Within HSE06, PaPuN2Se [I4mm, #107] is found to have a theoretical E_g of 1.56 eV.
Within HSE06, RhSbP [P2_1/c, #14] is found to have a theoretical E_g of 0.73 eV.
Within HSE06, Rb3FeS3 [Cmce, #64] is found to have a theoretical E_g of 2.80 eV.
Na8As2Te [Immm, #71] was studied in HSE06, where its theoretical E_g equals 0.97 eV.
C10H22MgO2 [C2/c, #15] was studied in HSE06, where its theoretical E_g equals 4.57 eV.
V3O2Te4 [C2/m] was studied in HSE06, where its theoretical E_g equals 0.00 eV.
When Al2Se3 (defect wurtzite, P63mc) is measured, the band gap is 3.1 eV (300 K). Within HSE06, aluminium selenide [Pnma, #62] is found to have a theoretical E_g of 3.16 eV.
Within r²SCAN, YNi3 [R-3m, #166] is found to have a theoretical E_g of 0.00 eV.
Within HSE06, Ru(TeO3)2 [P21/c] is found to have a theoretical E_g of 2.09 eV.
EuNpO4(OH)·H2O [P-1, #2] was studied in HSE06, where its theoretical E_g equals 2.50 eV.
Cs2TlRh3F12 [R-3m, #166] was studied in HSE06, where its theoretical E_g equals 2.87 eV.
Within HSE06, C13H14ClN [P2_1, #4] is found to have a theoretical E_g of 3.59 eV.